Computed values

Crystal	Symmetry	Case	Functional	Remark	Conduction-band effective mass [m₀]
Ge3 Ni1 Pt2 Zr3	P3m1	+1% equibiaxial strain in (11-20), other strain components zero	PBEsol	doubtful	1.13
Ca4Bi2O	I4/mmm	+2.4% shear strain between [001] and [100]	r²SCAN	-	0.24
Cu2 S2 Se2 Ti1 Zn1	Fmm2	-	PBEsol	-	1.11
B1 In1 N2	P3m1	at the lattice parameters of GaBN2	HSE06	-	0.37
K2NiF4-type calcium orthogermanate	-	+1.5% equibiaxial strain in (001), other strain components zero	r²SCAN	-	0.43
wurtzite-stannite MgCu2SiSe4	-	+1.5% equibiaxial strain in (010)	PBEsol	-	0.12
C4H3N3	Pc	-	HSE06+D3	doubtful	2.77
Mg2 Pb2 S1 Se3	P4mm	P = 1.5 GPa	PBEsol	-	0.23
Rb2SI4	I4/mmm	on the lattice of Rb2SBr4	rSCAN	-	0.32
K2MnF5 (potassium pentafluoromanganate(III))	P4/mmm	-	LDA+U	not the ground state; doubtful	2.80
Hf4 S6 Se4 Zr1	P3m1	P = 2 GPa	r²SCAN	-	0.58
Ba2MnP2O8	C2/m	-0.8% biaxial strain in the (001) plane	PBEsol	-	1.80